Σ27 (552)[1-10] symmetric tilt grain boundary in CsCl-type NiAl | RPBE (remark: not checked against measurements) | σGB (grain boundary energy): 1.152 J/m^2
Σ3 (110)/(114)[1-10] asymmetric tilt grain boundary in fluorite CoSi2 | DFT (r2SCAN) (remark: not checked against measurements; a lower structure may exist) | grain boundary formation energy: 1.163 J/m^2 | interfacial excess volume per unit area: 0.19 angstrom
symmetric tilt boundary on the (1 1 -2 12) plane of hcp ruthenium, rotation axis [1-100] | DFT (r2SCAN) (remark: this method missed its lab check) | grain boundary formation energy: 2.084 J/m^2 | interfacial excess volume per unit area: 0.28 angstrom
(11-20) twin boundary of TaN with the WC structure | DFT (r2SCAN) (remark: not checked against measurements) | grain boundary formation energy: 0.938 J/m^2 | interfacial excess volume per unit area: 0.11 angstrom